| Crystal | Space group | System | Functional | Remark | Result |
|---|---|---|---|---|---|
| 4H-SiC | P63mc | C on Si's site next to F on C's site, 4H polytype, charge 0, spin 1/2, on the hexagonal site of Si and the quasi-cubic site of C, about Cs symmetry, nucleus: Si with 4 C at 1.88 to 1.90 Å, 2.64 Å from the atom with the most spin, mean of 2 alike | r2SCAN on HSE06 geometries | - | net spin on the atom (in its Voronoi cell) 0.034 electrons |
| rutile GeO₂ | P4₂/mnm | vacancy–Si complex (V_{O}–Si_{Ge}), charge +1, spin 1/2, about C2v symmetry, nucleus: O with 3 Ge at 1.88 to 1.90 Å, 1.9 Å from the atom with the most spin, mean of 4 alike | r2SCAN on HSE06 geometries | this charge is never the stable one | quadrupole coupling eQVzz/h of ¹⁷O 7.85 MHz; net spin on the atom (in its Voronoi cell) 0.040 electrons |
| SiO₂(101) (α-cristobalite, single SiOH: 4.9 nm⁻²) | - | O atom (in C9H17N2O3Zr; bonded to C and O; accepting an H bond from O; one of 2 alike) of the adsorbed product of the step O-Zr(C5H5)(NMe2)2* + O3 → O-Zr(NMe2)2(C5H5O3)* (earlier: ZrCp(NMe2)3 binds at O-H and loses NMe2 as HNMe2), coverage = 0.61/nm2 | HSE06 ΔSCF on r2SCAN+rVV10 geometries | not checked against measurements; the product may have lower forms; less sure, as electrons probably drifted into a level that the hole pulls down | core-level O 1s binding-energy shift (relative to O bonded to O in gaseous O3) -2.16 eV |
| amorphous oxide of Ga and Zn in the atomic ratio 2:1 | - | Ga atom (bonded to 4 O; to 5 O without the defect; 3.90 Å from the defect) at interstitial H (charge -1; as H on metal; nearest metals Ga at 1.6 Å, Zn at 2.1 Å, Ga at 2.3 Å, Ga at 2.9 Å and Ga at 3.1 Å) | LAK on r2SCAN geometries | such values missed their lab check; a learned potential made the glass; usually not the lowest form at this charge; includes a lasting rearrangement of the glass | quadrupole coupling C_Q of ⁷¹Ga 10.3 MHz |